Calculated properties

gas-phase reaction Ta(O)Et3 → Ta(O)Et2 + Et
functional: ωB97M(2)//PBE0-D3(BJ)
reaction enthalpy for bond cleavage at 298 K: 312.8 kJ mol⁻¹

gas-phase reaction ZnH(NH2) → Zn(NH2) + H
functional: CCSD(T)//PBE0-D3(BJ)
reaction enthalpy for bond cleavage at 298 K: 350.5 kJ mol⁻¹

gas-phase reaction SF → S + F
functional: ωB97M(2)//PBE0-D3(BJ)
remark: not checked against measurements
reaction enthalpy for bond cleavage at 298 K: 349.2 kJ mol⁻¹

gas-phase reaction Ti(OMe)3(OSiMe3) → Ti(OMe)3 + OSiMe3
functional: r²SCAN-D4//PBE0-D3(BJ)
remark: not checked against measurements
reaction enthalpy for bond cleavage at 298 K: 472.1 kJ mol⁻¹

gas-phase reaction BF2Cl → BFCl + F
functional: ωB97M(2)//PBE0-D3(BJ)
remark: not checked against measurements
reaction enthalpy for bond cleavage at 298 K: 700.1 kJ mol⁻¹

the gas-phase reaction InF3(NMe3) → InF3 + NMe3
functional: ωB97M-V//PBE0-D3(BJ)
remark: this method missed its lab check
reaction enthalpy for bond cleavage at 298 K: 163.5 kJ mol⁻¹
ΔG_rxn at 298 K and 1 bar: 117 kJ mol⁻¹
ΔG_rxn at 500 K and 1 bar: 83 kJ mol⁻¹
ΔG_rxn at 700 K and 1 bar: 50 kJ mol⁻¹

the gas-phase reaction Sn(nacnac)2 → Sn(nacnac) + nacnac, nacnac: N,N'-dimethyl-2,4-pentanediiminato
functional: r²SCAN-D4//PBE0-D3(BJ)
remark: not checked against measurements
reaction enthalpy for bond cleavage at 298 K: 279.3 kJ mol⁻¹

gas-phase reaction HfCl3(OSiMe3) → HfCl3 + OSiMe3
functional: ωB97M-V//PBE0-D3(BJ)
remark: not checked against measurements
reaction enthalpy for bond cleavage at 298 K: 586.1 kJ mol⁻¹
ΔG_rxn at 298 K and 1 bar: 533 kJ mol⁻¹
ΔG_rxn at 500 K and 1 bar: 494 kJ mol⁻¹
ΔG_rxn at 700 K and 1 bar: 456 kJ mol⁻¹

gas-phase reaction Ca(tfac)2 → Ca(tfac) + tfac, tfac: trifluoroacetylacetonato
functional: ωB97M(2)//PBE0-D3(BJ)
remark: not checked against measurements
reaction enthalpy for bond cleavage at 298 K: 524.9 kJ mol⁻¹

the gas-phase reaction Ca(Me-amd)2 → Ca(Me-amd) + Me-amd, Me-amd: N,N'-dimethylacetamidinato
functional: CCSD(T)//PBE0-D3(BJ)
remark: not checked against measurements; the program warned about an electronic state
reaction enthalpy for bond cleavage at 298 K: 444.2 kJ mol⁻¹

the gas-phase reaction GeCl3(NSi2H6) → GeCl3 + NSi2H6, NSi2H6: disilylamido
functional: r²SCAN-D4//PBE0-D3(BJ)
remark: not checked against measurements
reaction enthalpy for bond cleavage at 298 K: 340.0 kJ mol⁻¹

gas-phase reaction SbHMe2 → SbMe2 + H
functional: CCSD(T)//PBE0-D3(BJ)
reaction enthalpy for bond cleavage at 298 K: 278.8 kJ mol⁻¹

gas-phase reaction Zr(CF3)(NMe2)3 → Zr(CF3)(NMe2)2 + NMe2
functional: ωB97M-V//PBE0-D3(BJ)
remark: not checked against measurements; a species has a lower, rearranged form
reaction enthalpy for bond cleavage at 298 K: 380.5 kJ mol⁻¹
ΔG_rxn at 298 K and 1 bar: 320 kJ mol⁻¹
ΔG_rxn at 500 K and 1 bar: 279 kJ mol⁻¹
ΔG_rxn at 700 K and 1 bar: 238 kJ mol⁻¹

gas-phase reaction InF3(C2H4) → InF3 + C2H4
functional: ωB97M(2)//PBE0-D3(BJ)
remark: this method missed its lab check
reaction enthalpy for bond cleavage at 298 K: 72.7 kJ mol⁻¹

gas-phase reaction Mo(nPr)F5 → MoF5 + nPr
functional: ωB97M-V//PBE0-D3(BJ)
reaction enthalpy for bond cleavage at 298 K: 100.2 kJ mol⁻¹
ΔG_rxn at 298 K and 1 bar: 39 kJ mol⁻¹
ΔG_rxn at 500 K and 1 bar: -3 kJ mol⁻¹
ΔG_rxn at 700 K and 1 bar: -45 kJ mol⁻¹

the gas-phase reaction InCl2(NEt2) → InCl(NEt2) + Cl
functional: PBE0-D3(BJ)
remark: not checked against measurements
reaction enthalpy for bond cleavage at 298 K: 354.0 kJ mol⁻¹
ΔS_rxn at 298 K and 1 bar: 145 J/(mol K)